Simulation summary

[r2SCAN+SOC] (100)-oriented Zn6Ir3Mg2 surface (No. 12), 8.6 Å slab: work function = 4.02 eV
[r2SCAN+SOC] Ru8OsAs6 (No. 148) (remark: doubtful: it includes the strain energy of another functional's geometry): energy of formation = -0.06 eV per atom
[sX-LDA] NaRbS (No. 129): calculated band gap = 2.72 eV
[SevenNet-l3i5 (machine-learned potential)] (100)-oriented NiMnSrAs2 surface (No. 119), 8.0 Å slab: surface energy = 0.63 J/m²
[PBEsol] Nb2O2F3 (No. 15), N(O), 1-in-8 replacement: substitution energy = 2.43 eV
[SG4] Ga6PAs5 (Pm), Zn substituting for Ga (site 3 of 6), 1 in 12 (remark: doubtful): substitution energy = 0.70 eV
[SG4] W5Ta2Ti (No. 139): density of states within about 0.4 eV of the Fermi level = 0.851 states/eV per atom
[rVV10] W9Nb3S17ClTe6 (No. 157): density of states within about 0.4 eV of the Fermi level = 0.252 states/eV per atom
[HSE06] hexagonal LiO (P63/mmc), Ag substituting for Li (site 2 of 2), 1 in 16: substitution energy = 6.02 eV
[AM05] CaC6 (P63/mmc), Zr substituting for Ca, 1 in 8: density of states within about 0.4 eV of the Fermi level = 0.185 states/eV per atom
[r2SCAN] SnAuAg2 (No. 123), neutral V(Sn), simulation box of 32 atoms: density of states within about 0.4 eV of the Fermi level = 0.300 states/eV per atom
[HSE06] (11-20)-oriented TlGeSbBr6 surface (No. 149), 14.3 Å slab: electron affinity = 3.51 eV
[HSE06] Bi4Pb7Se13 (No. 2), neutral Se(Bi) (site 1 of 2), simulation box of 48 atoms (remark: doubtful): net spin moment of the cell = 0.000 μB, largest spin moment on one atom = 0.000 μB
[MACE-MPA-0+D3(BJ) (machine-learned potential)] ordered ZnSe0.5Te0.5 (No. 8): volume = 25.5 Å³ per atom
[rVV10] RhTeCl (No. 12): volume = 23.9 Å³ per atom
[PBEsol] Al4Cu3PtLa2 (No. 21), Hg(Al) (site 2 of 3), 1-in-12 replacement: density of states within about 0.4 eV of the Fermi level = 0.640 states/eV per atom